DFT results

HfWC2 (P4/mmm, #123), on the lattice of HfTaC2 by PW91 => electronic density of states near the Fermi level (within about 0.2 eV) 0.368 states/eV per atom, Fermi velocity averaged over the Fermi surface 7.441 10⁵ m/s
Ac2ZnSn (Fm-3m), +0.5% biaxial strain in the (001) plane by DFT (PBEsol) => electronic density of states near the Fermi level (within about 0.2 eV) 0.881 states/eV per atom, Fermi velocity averaged over the Fermi surface 3.711 10⁵ m/s, ΔE vs. the undeformed cell 0.251 meV per atom, average in-plane stress (tensile positive) 0.238 GPa
rock-salt ScN by WC => electronic density of states near the Fermi level (within about 0.2 eV) 0.028 states/eV per atom, shear modulus (VRH average) 167.5 GPa, E_VRH 398.1 GPa, elastic modulus C11 429.2 GPa, elastic modulus C12 104.4 GPa, elastic modulus C44 171.1 GPa
Sc2V2GeSi (P4mm, #99), -2% uniaxial strain along [100] by DFT (LDA) => electronic density of states near the Fermi level (within about 0.2 eV) 1.092 states/eV per atom, maximum local spin moment 0.000 μB
ZrTiSiGe (Pm, #6) by SCAN => electronic density of states near the Fermi level (within about 0.2 eV) 0.257 states/eV per atom
CdHgO2 (P4/mmm, #123), +0.75% uniaxial strain along [100] by DFT (PBEsol) => electronic density of states near the Fermi level (within about 0.2 eV) 0.170 states/eV per atom, Fermi velocity averaged over the Fermi surface 3.655 10⁵ m/s, ΔE vs. the undeformed cell 0.188 meV per atom, uniaxial stress (tension positive) 0.629 GPa
SrAl2Si2 (P-3m1, #164) by DFT (PBE) => electronic density of states near the Fermi level (within about 0.2 eV) 0.130 states/eV per atom
TiCrMoN3 (P3m1, #156), at 6 GPa by LAK => electronic density of states near the Fermi level (within about 0.2 eV) 0.378 states/eV per atom, spin polarisation in the vicinity of the Fermi level -29.07 %, maximum local spin moment 2.543 μB
YMoSe3 (P3m1, #156), +1.2% biaxial strain in the (0001) plane by DFT (LDA) => electronic density of states near the Fermi level (within about 0.2 eV) 0.642 states/eV per atom, spin polarisation in the vicinity of the Fermi level -5.12 %, maximum local spin moment 0.987 μB
GeSiCSn (P3m1), at 1 GPa by DFT (LDA) => electronic density of states near the Fermi level (within about 0.2 eV) 0.180 states/eV per atom
Ti2NbN3 (P-3m1, #164), +2.4% biaxial strain in the (0001) plane by DFT (LDA) => electronic density of states near the Fermi level (within about 0.2 eV) 0.483 states/eV per atom
half-Heusler MgNiBi, at 3 GPa by DFT (r2SCAN) => electronic density of states near the Fermi level (within about 0.2 eV) 0.454 states/eV per atom, Fermi velocity averaged over the Fermi surface 7.184 10⁵ m/s
ZnSbAsO (P4/nmm) by DFT (LDA) => electronic density of states near the Fermi level (within about 0.2 eV) 0.122 states/eV per atom
Tl2CO (P3m1) by DFT (PBE) => electronic density of states near the Fermi level (within about 0.2 eV) 0.227 states/eV per atom, Fermi velocity averaged over the Fermi surface 4.121 10⁵ m/s
CrFeHgZn (P4mm, #99), at 4 GPa by RPBE (remark: not the ground state; doubtful: it relaxed to a cell whose proportions differ from the given one's by over 8%) => electronic density of states near the Fermi level (within about 0.2 eV) 0.626 states/eV per atom, Fermi velocity averaged over the Fermi surface 2.996 10⁵ m/s, spin polarisation in the vicinity of the Fermi level -37.98 %, maximum local spin moment 3.398 μB
Ni4GeSi3 (Pm, #6), +1.6% biaxial strain in the (001) plane by DFT (r2SCAN) => electronic density of states near the Fermi level (within about 0.2 eV) 0.265 states/eV per atom
β1-Cu3Al (Fm-3m, #225) by DFT (PBEsol) => electronic density of states near the Fermi level (within about 0.2 eV) 0.269 states/eV per atom, Fermi velocity averaged over the Fermi surface 11.72 10⁵ m/s, isotropically averaged Drude plasma energy 9.140 eV, orientationally averaged ρλ figure of merit 7.095 10⁻¹⁶ Ω m²
TiNb4Ru5 (P4/mmm, #123), +1.8% shear strain between [001] and [100] by rSCAN => electronic density of states near the Fermi level (within about 0.2 eV) 0.987 states/eV per atom
WPN3 (Amm2), +2% biaxial strain in the (010) plane by WC => electronic density of states near the Fermi level (within about 0.2 eV) 0.125 states/eV per atom
Y2TlP3 (P-6m2, #187) by DFT (r2SCAN) => electronic density of states near the Fermi level (within about 0.2 eV) 0.252 states/eV per atom
TiNbRu4Al2 (Pmm2, #25) by DFT (PBE) => electronic density of states near the Fermi level (within about 0.2 eV) 0.705 states/eV per atom
WCoAl2 (P4/mmm, #123) by DFT (PBE) => electronic density of states near the Fermi level (within about 0.2 eV) 0.558 states/eV per atom, Fermi velocity averaged over the Fermi surface 3.953 10⁵ m/s
TiS2 (P63mc, #186) by DFT (LDA) => electronic density of states near the Fermi level (within about 0.2 eV) 0.216 states/eV per atom
MoAs2 (C2/m), started as C2 by optB88-vdW => electronic density of states near the Fermi level (within about 0.2 eV) 0.351 states/eV per atom